Calculated properties

* monoclinic C₁₅H₂₀N₂O₂ (C2, No. 5): r²SCAN+rVV10 hull distance 146 meV atom⁻¹, cohesion energy 4.73 eV per atom, volumetric mass density 1.30 g/cm^3
* Pb2P2S6 (P21/c): r²SCAN heat of formation -0.55 eV per atom
* triclinic K₂TaF₈ (P-1, No. 2): r²SCAN theoretical VBM–CBM gap 2.43 eV
* tetragonal Na₅CoO₂S (P4/mmm, No. 123): r²SCAN shifted to the HSE06 gap refractive index perpendicular to the c axis at 589 nm 1.96, nc(589 nm) 1.79
* rhombohedral InPF₆ (R-3m, No. 166): r²SCAN hull distance 34 meV atom⁻¹, cohesion energy 4.01 eV per atom, volumetric mass density 3.59 g/cm^3
* monoclinic K₂TlNpTe₄ (P2/m, No. 10): r²SCAN+rVV10 heat of formation -0.98 eV per atom
* Ba3AuBi3 (Imm2): r²SCAN+rVV10 Ba 5d partial density of states at the Fermi level per eV per Ba atom 0.14, Au 5d partial density of states at the Fermi level per eV per Au atom 0.011, Bi 6s partial density of states at the Fermi level per eV per Bi atom 0.010, Bi 6p partial density of states at the Fermi level per eV per Bi atom 0.090
* Zr4Ni (I4/mmm): r²SCAN shear modulus G 39.3 GPa, Young's modulus 105 GPa, lateral contraction ratio ν 0.33, volumetric mass density 6.91 g/cm^3, B 105 GPa, elastic anisotropy (universal index) 0.54
* rhombohedral RaAl₂Sb₂O₇ (R32, No. 155): r²SCAN average volume per atom 17.8 Å³ per atom
* orthorhombic Y₄Co₃Cu (Pmm2, No. 25): r²SCAN n(Y 4d) per atom summed over filled states 2.1, occupied Y 4d band center relative to the Fermi level -1.80 eV, n(Co 3d) per atom summed over filled states 7.9, occupied Co 3d band center relative to the Fermi level -2.03 eV, n(Cu 3d) per atom summed over filled states 9.7, occupied Cu 3d band center relative to the Fermi level -3.54 eV
* tetragonal HfGa₂Al (I4/mmm, No. 139): r²SCAN average net Bader charge per Hf atom 1.01 e, average net Bader charge per Ga atom -0.56 e, average net Bader charge per Al atom 0.12 e
* KHf2(AsO4)3 (R-3c): HSE06 theoretical VBM–CBM gap 6.28 eV
* C32H36FeN4 (P-1): r²SCAN+rVV10 average Bader volume per N atom 12.6 Å3, average Bader volume per H atom 6.8 Å3, average Bader volume per Fe atom 11.9 Å3, average Bader volume per C atom 9.3 Å3
* hexagonal ordered BaPdSb₀.₅As₀.₅ (P-6m2, No. 187): r²SCAN+rVV10 density of states at the Fermi energy including spin-orbit interaction 0.70 per eV per atom
* BiCuP2Se6 (R-3): r²SCAN+rVV10 me* 0.24 m_0
* Ta2RuPtSn2 (I-42d): r²SCAN first-order pressure coefficient of the electronic gap 1.4 meV/GPa, theoretical ∂Eg/∂(ln V) -0.25 eV, theoretical direct-gap volume deformation potential aV -0.07 eV, B 183 GPa
* BaHf4N6 (Cmcm): r²SCAN band gap Eg neglecting spin-orbit coupling (r2SCAN) 0.75 eV
* hexagonal HfCu₂ (P6/mmm, No. 191): r²SCAN volume-normalised absorption cross-section of a small spherical particle in water over 400–700 nm 17 μm²/μm³, volume-normalised absorption cross-section of a small spherical particle in water over 700–1350 nm 4.2 μm²/μm³
* orthorhombic YFe₂Si₃ (Cmcm, No. 63): r²SCAN + spin-orbit coupling MAE/V 0.093 MJ/m³, magnetocrystalline energy 0.025 meV per magnetic atom
* tetragonal Zr₄AuIn₃ (P4/mmm, No. 123): r²SCAN (remark: metallic, and in good metals electrons carry most of the heat) electronic heat conductivity λe at 300 K by the Wiedemann–Franz–Lorenz law 29 W/(m K), bulk-to-shear modulus ratio 2.04, compressional wave velocity 4.49 km/s, transverse acoustic velocity 2.44 km/s, Debye-averaged speed of sound 2.73 km/s, Debye temperature 293 K, κph,min 0.68 W/(m K)
* triclinic Ca₂MnTaO₆ (P-1, No. 2): r²SCAN+U conduction-band effective mass at 3° from the a axis 1.0 m_0, effective electron mass along a direction 3° from [010] 1.4 m_0
* hexagonal Ti₃InBi₅ (P6/mmm, No. 191): r²SCAN+rVV10 shortest Ti–Bi distance 2.86 Å, dNN(Ti–Ti) 2.86 Å, shortest In–Bi distance 3.85 Å
* monoclinic Sc₂Hf₄Sn₃N₃ (C2/c, No. 15): r²SCAN n(Sn 5p) per atom summed over filled states 2.8, occupied Sn 5p band center relative to the Fermi level -3.58 eV, n(N 2p) per atom summed over filled states 4.1, occupied N 2p band center relative to the Fermi level -5.55 eV
* triclinic Fe₃SnV₂(PO₄)₆ (P1, No. 1): r²SCAN+U average net Bader charge per Fe atom 2.05 e, average net Bader charge per Sn atom 2.75 e, average net Bader charge per V atom 1.87 e, average net Bader charge per P atom 3.91 e, average net Bader charge per O atom -1.50 e